Computed values

| Compound | Space group | Theory | Rigidity modulus [GPa] | Elastic modulus [GPa] |
|---|---|---|---|---|
| Hf4Ge2N3 | P-3m1 | r2SCAN | 111 | 277 |
| YCu₃I₆ | Pmn2₁ | r2SCAN+rVV10 | 11 | 28 |
| GdCu₁₆Cd₈Sn₇Te₂₃S₈I | P1 | r2SCAN+rVV10 | 19 | 52 |
| Au8RuSb7F48 | P-1 | r2SCAN+rVV10 | 8 | 21 |
| Cd₂BeTe₂I₂ | C2 | r2SCAN+rVV10 | 13 | 34 |
| Zr₃Ni₂CuSn₃ | Imm2 | r2SCAN+rVV10 | 77 | 193 |
| B2 YRh | - | r2SCAN | 35 | 96 |
| thorium silicate | P2₁/c | r2SCAN | 71 | 187 |
| 2H-LiNbS₂ | P6₃/mmc | r2SCAN+rVV10 | 65 | 156 |
| Cu₂HgO₄ | I4₁/a | r2SCAN+U+rVV10 | 44 | 121 |
| CoAlO2(OH)2 | Pm | r2SCAN+rVV10 | 68 | 177 |
| Na₂GaAlO₄ | I4̄ | r2SCAN | 37 | 96 |
| Ag2TiAl | P2/m | r2SCAN | 44 | 116 |
| Au2Al3Pb | P4/nmm | r2SCAN | 25 | 69 |
| Y₄TiGe₃O₁₄ | R3̄m | r2SCAN | 121 | 306 |
| TlTmHfSe₄ | P1̄ | r2SCAN+rVV10 | 19 | 48 |
| Al₇O₉ | C2/m | r2SCAN | 75 | 189 |
| Rh₂FeGa | P4/mmm | r2SCAN | 88 | 232 |
| SrTa2O6 | P42/mnm | r2SCAN | 65 | 174 |
| Li₅GaAs₂S | I4̄m2 | r2SCAN+rVV10 | 38 | 89 |
| LaMgZnTaO₆ | P4₂/n | r2SCAN | 88 | 224 |
| Mn₃VN₄ | Pm3̄m | r2SCAN | 103 | 268 |
| NaZn2BeGaSe5 | P212121 | r2SCAN | 29 | 73 |
| Ta₃Te₂ | I4/mmm | r2SCAN+rVV10 | 33 | 86 |